{"formula": "F-43m InSb containing 4.5×10²⁰ cm⁻³ of Zn_In defects (3.12% of In sites)", "case": "ordered neutral dopants, r2SCAN+rVV10 lattice parameters of the pristine host, spin-orbit coupling neglected", "xc": "r2SCAN meta-GGA", "remark": "the same calculation in HSE06 missed its lab check", "calculated change in the band gap on doping (between the host-like band edges) [eV]": 0.002}